Calculated properties

| Formula | System | Method | Remark | Core-level Rh 3d5/2 binding energy (from the Fermi level, calibrated to one measured line) [eV] | Core-level Rh 3d5/2 binding-energy shift (relative to the substrate's own line) [eV] |
|---|---|---|---|---|---|
| bare Rh(111) | surface Rh atom (bonded to H and 9 Rh; level with the adsorbate-free surface's top heavy atom; one of 2 alike) beside reacted BuSH (split into C4H9S (on Rh) and H (on Rh)), coverage 1.01 per nm² | RPBE ΔSCF on r2SCAN+rVV10 geometries | its lab check passed, but had no case like this; other products may be lower | 306.80 | -0.42 |